Computed values

crystal; system; theory; remark; thickness-mode electromechanical coupling coefficient kt² [%]
wurtzite GaN with Ca on 16.7% of the cation sites and Ti on 16.7% of the cation sites; (0001) film at +2% biaxial strain, one quasi-random Ga32Ca8Ti8N48 cell; GGA-PBEsol; not checked against measurements; 8.1
w-Al0.75Sc0.25N:Y with Y at 16.7% of cation sites; (0001) growth plane, +3% biaxial strain, disorder represented by a single quasi-random Al28Sc12Y8N48 supercell; DFT-LDA; the same calculation in r2SCAN+rVV10 missed its lab check; 43.4
wurtzite GaN co-doped with Zn (8.33% of cation sites) and Si (8.33% of cation sites); (0001) growth plane, +2% biaxial strain, disorder represented by a single quasi-random Ga40Zn4Si4N48 supercell; DFT-LDA; not checked against measurements; 2.9
B-doped wurtzite AlN with B on 8.33% of cation sites, confined to alternate (0001) planes; fully relaxed Al44B4N48 supercell; GGA-PBEsol; the same calculation in r2SCAN+rVV10 missed its lab check; 6.9
wurtzite AlN with B on 4.17% of the cation sites; (0001) film at +1% biaxial strain, one quasi-random Al46B2N48 cell; r2SCAN+rVV10; this method missed its lab check; 8.4
wurtzite Al0.67Sc0.33N with 18.8% Mg on the cation sublattice compensated by V_N on 6.25% of N sites; unstressed, disorder represented by a single Al23Sc16Mg9N45 quasirandom cell; r²SCAN; the same calculation in r2SCAN+rVV10 missed its lab check; 34.5
w-GaN:Y with Y at 16.7% of cation sites; (0001) growth plane, +2% biaxial strain, disorder represented by a single quasi-random Ga40Y8N48 supercell; r²SCAN; not checked against measurements; 8.4
w-Al0.67Sc0.33N:B with B at 8.33% of cation sites; (0001) growth plane, -3% biaxial strain, disorder represented by a single quasi-random Al28Sc16B4N48 supercell; r2SCAN+rVV10; this method missed its lab check; 6.6
wurtzite AlN co-doped with Be (16.7% of cation sites) and Ti (16.7% of cation sites); unstressed, disorder represented by a single Al32Be8Ti8N48 quasirandom cell; r²SCAN; the same calculation in r2SCAN+rVV10 missed its lab check; 12.8
wurtzite GaN co-doped with Mg (8.33% of cation sites) and Hf (8.33% of cation sites); (0001) growth plane, -2% biaxial strain, disorder represented by a single quasi-random Ga40Mg4Hf4N48 supercell; r²SCAN; not checked against measurements; 1.8
wurtzite AlN co-doped with Ca (8.33% of cation sites) and Sn (8.33% of cation sites); unstressed, disorder represented by a single Al40Ca4Sn4N48 quasirandom cell; r²SCAN; the same calculation in r2SCAN+rVV10 missed its lab check; 6.9
wurtzite AlN with In on 33.3% of the cation sites; (0001) film at +2% biaxial strain, one quasi-random Al32In16N48 cell; GGA-PBEsol; the same calculation in r2SCAN+rVV10 missed its lab check; 9.0
wurtzite AlN co-doped with Zn (8.33% of cation sites) and Ti (8.33% of cation sites); unstressed, disorder represented by a single Al40Zn4Ti4N48 quasirandom cell; HSE; the same calculation in r2SCAN+rVV10 missed its lab check; 8.5
wurtzite GaN co-doped with Mg (12.5% of cation sites) and Zr (12.5% of cation sites); unstressed, disorder represented by a single Ga36Mg6Zr6N48 quasirandom cell; r²SCAN; not checked against measurements; 7.5
cation-deficient wurtzite AlN with 2.08% of cation sites vacant to compensate Ge on 6.25% of cation sites; unstressed, disorder represented by a single Al44Ge3N48 quasirandom cell; DFT-LDA; the same calculation in r2SCAN+rVV10 missed its lab check; 8.2
wurtzite ZnO co-doped with Na (8.33% of cation sites) and Al (8.33% of cation sites); unstressed, disorder represented by a single Zn40Na4Al4O48 quasirandom cell; DFT-LDA; not checked against measurements; 9.3
w-AlN:Gd with Gd at 8.33% of cation sites; (0001) growth plane, +2% biaxial strain, disorder represented by a single quasi-random Al44Gd4N48 supercell; r²SCAN; the same calculation in r2SCAN+rVV10 missed its lab check; 12.2
wurtzite Al0.67Sc0.33N with C on 4.17% of the anion sites and O on 4.17% of the anion sites; stress-free, one quasi-random Al32Sc16C2N44O2 cell; r²SCAN; the same calculation in r2SCAN+rVV10 missed its lab check; 19.1
wurtzite GaN co-doped with Zn (16.7% of cation sites) and Nb (8.33% of cation sites); unstressed, disorder represented by a single Ga36Zn8Nb4N48 quasirandom cell; HSE; not checked against measurements; 2.0
wurtzite AlN co-doped with Ca (8.33% of cation sites) and Si (8.33% of cation sites); (0001) growth plane, 0% biaxial strain, disorder represented by a single quasi-random Al40Ca4Si4N48 supercell; DFT-LDA; the same calculation in r2SCAN+rVV10 missed its lab check; 8.6
w-Al0.83Sc0.17N:In with In at 16.7% of cation sites; unstressed, disorder represented by a single Al32Sc8In8N48 quasirandom cell; GGA-PBEsol; the same calculation in r2SCAN+rVV10 missed its lab check; 9.8
wurtzite GaN with Gd on 16.7% of the cation sites; (0001) film at -2% biaxial strain, one quasi-random Ga40Gd8N48 cell; r2SCAN+rVV10; not checked against measurements; 1.7
wurtzite AlN co-doped with Zn (25% of cation sites) and Zr (25% of cation sites); unstressed, disorder represented by a single Al24Zn12Zr12N48 quasirandom cell; GGA-PBEsol; the same calculation in r2SCAN+rVV10 missed its lab check; 19.9
w-GaN:Sc with Sc at 33.3% of cation sites; (0001) growth plane, +2% biaxial strain, disorder represented by a single quasi-random Ga32Sc16N48 supercell; GGA-PBEsol; not checked against measurements; 19.8